First-principles data

| formula | space group | theory | magnetic moment [μB/atom] |
|---|---|---|---|
| yttrium zirconium nitride YZr3N4 | R-3m | r²SCAN | 0.00 |